Calculated properties

| crystal | symmetry | case | method | remark | isotropic hyperfine coupling constant of ¹⁷⁷Hf [MHz] | ¹⁷⁷Hf anisotropic hyperfine parameter b (A∥ = a + 2b) [MHz] |
|---|---|---|---|---|---|---|
| monoclinic HfO2 | P21/c | Nb on Hf's site next to Sn on Hf's site, charge -2, spin 1/2, about C1 symmetry, nucleus: Hf with 7 O at 2.05 to 2.23 Å, 3.39 Å from the atom with the most spin | r2SCAN on HSE06 geometries | hardly checked against measurements for such a metal; the isotropic part lacks core polarization | 15.5 | 0.23 |